Ge substituting for Ga in La3Ga4Cl [I4/mcm] (1 in 16) was studied in DFT (r2SCAN), where its energy of substitution equals -0.13 eV.

Within hybrid DFT (HSE06), Sb incorporated on the Bi sublattice (Sb<sub>Bi</sub>) in Bi<sub>2</sub>CuZr<sub>6</sub> [P31m, #157] (1 in 6) is found to have an energy of substitution of -0.93 eV.

InSbTe<sub>2</sub> [R3m, #160] was studied in DFT (PBEsol), where its atomic volume equals 31.2 Å³/atom.

A neutral N vacancy (site 3 of 3) in Ga4N3As [Pm] (32-atom cell) was studied in hybrid DFT (HSE06), where its calculated energy gap between occupied and unoccupied states equals 0.000 eV.

MgMnP(1 0 0) surface [P4/nmm, #129] (7.4 Å film) was studied in HSEsol (remark: doubtful: it includes the strain energy of another functional's geometry), where its surface energy equals 1.05 J m⁻².

Within BEEF-vdW, FeNiSe<sub>4</sub> [C2/m, #12] is found to have an average DOS within approximately ±0.4 eV of the Fermi level of 0.695 states/eV per atom, a DOS spin polarization near E<sub>F</sub> of -41.14 % and a maximum spin magnetic moment on a single atom of 1.474 μ_B.

Within DFT (r2SCAN), HfZrBiSb [P-3m1] is found to have a heat of formation of -0.50 eV/atom.

Within DFT (PBEsol), Hg incorporated on the Li sublattice (Hg<sub>Li</sub>) in C<sub>2</sub>LiLuO<sub>6</sub> [R-3, #148] (1 in 4) is found to have a calculated widest gap in the density of states around E<sub>F</sub> of 2.116 eV and a calculated energy gap between occupied and unoccupied states of 0.243 eV.